{"formula": "ZnSnSb₂(100)/CdZnTe₂(001) [zincblende (100)] interface, fit 3", "xc": "r2SCAN+rVV10 with dielectric-dependent hybrid r2SCAN band edges", "remark": "not checked against measurements", "valence offset (film less substrate) [eV]": 0.72, "conduction offset (film less substrate) [eV]": -0.77}
{"formula": "CdP₂(100)/Ta₂O₅(110) interface", "xc": "r2SCAN+rVV10 with HSE06 band edges", "valence offset (film less substrate) [eV]": 2.74, "conduction offset (film less substrate) [eV]": 0.17}
{"formula": "CaCN₂(011̄2)/KDyS₂(101̄1) interface", "xc": "r2SCAN+rVV10 with HSE06 band edges", "remark": "4f levels left out", "valence offset (film less substrate) [eV]": -0.20, "conduction offset (film less substrate) [eV]": 1.49}
{"formula": "CuInSe₂(101)/AgAlSe₂(101) interface", "xc": "r2SCAN+rVV10 with dielectric-dependent hybrid r2SCAN band edges", "remark": "not checked against measurements", "valence offset (film less substrate) [eV]": 0.98, "conduction offset (film less substrate) [eV]": -1.03}
{"formula": "F-43m InP(100) on F-43m InAs(100), fit 4", "xc": "r2SCAN+rVV10 with HSE06 band edges", "valence offset (film less substrate) [eV]": -0.38}
{"formula": "P4/nmm BiOBr(001) on P42/mnm MgF2(110)", "xc": "r2SCAN+rVV10 with HSE06 band edges", "valence offset (film less substrate) [eV]": 3.33}
{"formula": "BAs(110)/PbZrO₃(100) interface", "xc": "r2SCAN+rVV10 with HSE06 band edges", "valence offset (film less substrate) [eV]": 0.63, "conduction offset (film less substrate) [eV]": -1.15}
{"formula": "Rb₂S(110)/c-BN(110) interface", "xc": "r2SCAN+rVV10 with HSE06 band edges", "valence offset (film less substrate) [eV]": 1.89, "conduction offset (film less substrate) [eV]": -0.94}
{"formula": "orthorhombic BaTiO₃(100)/InSe(0001) (P6̄m2) interface", "xc": "r2SCAN+rVV10 with HSE06 band edges", "valence offset (film less substrate) [eV]": -1.67, "conduction offset (film less substrate) [eV]": 0.75}
{"formula": "KLaO₂(0001)/Ta₂O₅(110) interface", "xc": "r2SCAN+rVV10 with HSE06 band edges", "valence offset (film less substrate) [eV]": 0.25, "conduction offset (film less substrate) [eV]": 0.69}
{"formula": "F-43m GaP(110) on P42/mnm MnF2(100)", "xc": "r2SCAN+rVV10 with HSE06 band edges", "valence offset (film less substrate) [eV]": 1.29, "conduction offset (film less substrate) [eV]": -1.31}
{"formula": "V₂Se₉(110)/VFeSb(100) interface", "xc": "r2SCAN+rVV10 with HSE06 band edges", "valence offset (film less substrate) [eV]": 0.17, "conduction offset (film less substrate) [eV]": 0.26}